At the MACE-MPA-0 (machine-learned potential) level, MgHfZn (P4/nmm) (remark: doubtful: it relaxed to a cell whose proportions differ from the given one's by over 8%; without LO-TO splitting) shows a maximum zone-center phonon frequency (no LO-TO splitting) of 218 1/cm. According to M11, SiGeN2O (P1) (+0.75% biaxial strain in the (001) plane) has a theoretical smallest valence-to-conduction band gap at the same k-point of 10.85 eV. According to SevenNet-l3i5 (machine-learned potential), kesterite-type copper zinc tin sulphide ([001] axis strained uniaxially by +2%) has an E_strained − E_unstrained of 1.002 meV per atom and an axial stress under uniaxial loading (tensile positive) of 0.801 GPa. At the SOGGA level, orthorhombic Al5 O3 Sb3 (Pmm2, No. 25) shows a minimum optical phonon frequency ω_min at the Γ point (imaginary modes negative) of 38.43 1/cm. According to DFT-PBEsol, orthorhombic yttrium monocarbide (Cmcm, No. 63) (using the YB cell parameters) has a minimum optical phonon frequency ω_min at the Γ point (imaginary modes negative) of -574.7 1/cm. According to DFT-r2SCAN, δ-tungsten mononitride (P6̄m2, No. 187) (shear strain of +0.75% between the [0001] and [11̄00] directions) (remark: without LO-TO splitting) has a maximum zone-center phonon frequency (no LO-TO splitting) of 484 1/cm. At the DFT-r2SCAN level, SrCuLaSe3 (P21/m) shows a mass density of 5.277 g/cm³, a mean nearest-neighbour (NN) spacing of 2.763 Å, a lattice parameter a of 8.881 Å, a lattice parameter b of 4.180 Å, a unit-cell parameter c of 9.102 Å and a conventional-cell β of 101.1 degrees. According to DFT-PBEsol, tetragonal In1 K1 S2 (I4̄m2, No. 119) has an elastic Debye temperature θD of 232.1 K. At the DFT (LDA) level, cubic Ba1 Pd1 Sr3 (Pm3̄m, No. 221) shows a volume of 41.8 Å³ per atom. At the DFT-PBEsol level, orthorhombic ordered Ga₀.₇₅Al₀.₂₅Sb₀.₂₅As₀.₇₅ (Pmm2, No. 25) shows an E_f of -0.26 eV per atom. According to DFT-r2SCAN, tetragonal Cu4 Fe1 S4 (I4̄2m, No. 121) (4.5 GPa) has a theoretical E_gap of 0.00 eV. According to DFT-PBEsol, Cs2Pb2I2Cl3Br (Amm2) has a hole effective mass (harmonic mean over directions) of 0.205 m₀, a shear modulus (VRH average) of 8.52 GPa, a VRH-averaged elastic modulus E of 22.24 GPa, a highest zone-center phonon frequency of the computed cell of 217.5 1/cm, a Poisson's ratio νH in the Hill approximation of 0.306 and a polycrystalline longitudinal sound velocity of 2.514 km s⁻¹. At the MACE-MPA-0+D3(BJ) (machine-learned potential) level, Mg2Zn3CdSe4Te2 (P1) shows an E_f of -0.73 eV per atom. At the DFT-PBEsol level, rhombohedral As1 P1 Pb1 Zn1 (R3m, No. 160) shows a bulk modulus of 57 GPa. According to optB88-vdW, rhombohedral ordered BaGa₀.₅Al₀.₅ (R3m, No. 160) has an E_f of -0.38 eV per atom. According to DFT-PBEsol, tetragonal As1 Cl4 F1 Fr2 O1 (I4mm, No. 107) ([001] axis strained uniaxially by -0.8%) (remark: doubtful: the cell isn't fully relaxed) has a volume of 28.4 Å³ per atom. According to DFT-PBEsol, Mg2Hg3Se3Te2 (R3m) (-1.5% biaxial strain in the (0001) plane) has a volume of 29.6 Å³ per atom. At the DFT-HSE06 level, AgAlGeSe4 (I-4) shows an electron band mass of 0.21 m₀. According to TM, orthorhombic ordered In₀.₂₅Ga₀.₅Al₀.₂₅ (Pmmm, No. 47) (remark: doubtful: it includes the strain energy of another functional's geometry) has an E_f of 0.05 eV per atom. At the DD-RSH-CAM level, trigonal Ba1 Br6 Ca2 (P3̄1m, No. 162) ([0001] axis strained uniaxially by +2.4%) shows a theoretical E_gap of 7.66 eV. At the DFT-PBEsol level, Ge5Si2C (Cmm2) shows a volume of 18.8 Å³ per atom. According to r2SCAN+rVV10, TaWAu8 (Cmmm) has a DOS within ~0.2 eV of EF of 0.407 states/eV per atom. At the DFT (LDA) level, LiNiAl2 (Fm-3m) shows a volume of 12.1 Å³ per atom. At the DFT-r2SCAN level, trigonal Pt3 Sb1 Zn2 (P3̄m1, No. 164) (using the Rh₃Zn₂Sb cell parameters) shows a DOS within ~0.2 eV of EF of 0.324 states/eV per atom, a directionally averaged bare plasma frequency of 6.426 eV, an ab-plane unscreened plasma frequency of 6.215 eV, an ωp ∥ c of 6.829 eV, a direction-averaged resistivity scaling figure of merit (ρ0λ) of 9.938 10⁻¹⁶ Ω m² and a basal-plane ρλ of 10.93 10⁻¹⁶ Ω m².